First-principles data

Crystal  Case  Method  Remark  Shortest bond length Si-O [Å]  Longest bond length Si-O [Å]  Bond length Si-Cl (to the adsorbate) [Å]
dried amorphous SiO2, with strained, exposed Si and 1.4 free OH per nm²  surface Si atom (bonded to 3 O, and to Cl of the adsorbate; 1.5 Å below the adsorbate-free surface's top heavy atom) beside reacted BCl3 (split into BCl2 (on O) and Cl (on Si)), coverage 0.69 per nm²  r2SCAN+rVV10  one small patch, and a learned potential made the glass; the surface is metastable, as it has a lower form; other products may be lower  1.61  1.63  2.03